LDA run on cubic Pt3Pd in Pm-3m, no. 221 (remark: doubtful) finished: average Fermi velocity = 2.789 10⁵ m/s
PBE run on tetragonal AlCuCoMn(110) in P4mm, no. 99, 4.2 Å thick film (remark: not the ground state) finished: work function = 4.6 eV
MACE-MPA-0 (machine-learned potential) run on monoclinic InScSi2O7 in C2, no. 5, neutral O vacancy defect (VO) (site 3 of 4), pure-element reservoirs, 33-atom supercell finished: defect formation enthalpy ΔHf = 5.6 eV
PBEsol run on Si2CGe in Pmn21, (100) surface, 8.2 Å film finished: valence band maximum below the vacuum level = 4.9 eV
PBEsol run on CuSn4 in Ccce, (110) surface, 11.1 Å film finished: surface energy = 0.6 J/m²
rSCAN run on orthorhombic Hg3AuO2 in Pmma, no. 51 (remark: doubtful: it includes the strain energy of another functional's geometry) finished: heat of formation = -0.1 eV per atom
r²SCAN run on cubic MgSrBaTeO6 in F-43m, no. 216, N incorporated on the O sublattice (NO), with 16.7% nitrogen finished: net spin magnetic moment per cell = 1 Bohr magnetons, largest local spin magnetic moment μ_spin = 0.302 Bohr magnetons
optB88-vdW run on orthorhombic PdSe2, neutral Pd on the Se site (PdSe), supercell of 24 atoms (remark: doubtful: the average over energy may be far from the value at the Fermi level itself, and can even change the other way) finished: average DOS within approximately ±0.4 eV of the Fermi level = 0.617 states/eV per atom
PBE run on FeB-type TiSi(100) in Pnma, no. 62, 12.9 Å thick film finished: work function = 2.9 eV
SevenNet-l3i5 (machine-learned potential) run on rhombohedral ordered YSc0.5In0.5N2(11-20) in R-3m, no. 166, 8.4 Å thick film finished: surface energy = 1.9 J/m²
PBEsol run on tetragonal Co2Fe(001) in I4/mmm, no. 139, 5.3 Å thick film finished: work function = 4.8 eV
PBEsol run on trigonal Cd3SSe2 in P3m1, no. 156, neutral Se vacancy defect (VSe) (site 4 of 4), supercell of 36 atoms finished: calculated HOMO-LUMO energy gap ΔEHL = 0.851 eV
PBE+D3(BJ) run on orthorhombic AgPAsI(110) in Pmm2, no. 25, 5.5 Å thick film finished: conduction band minimum below the vacuum level = 4.4 eV
PBEsol run on GaB5P3As3 in No. 156, zinc substituting for boron (site 3 of 5), substitution level 1/15 finished: average DOS within approximately ±0.4 eV of the Fermi level = 0.060 states/eV per atom
PBE run on monoclinic ordered Sc0.875In0.125N in C2/m, no. 12 finished: B0 = 193 GPa
PBE run on trigonal AlGa2P3 in P3m1, no. 156, Zn incorporated on the Ga sublattice (ZnGa) (site 2 of 2), 1/8 substitution finished: a-axis length = 3.883 Å, unit-cell parameter c = 9.555 Å, doped-site bond distance d_avg, averaged over the 4 nearest neighbours = 2.377 Å, atomic volume change ΔΩ/Ω0 = -0.297 %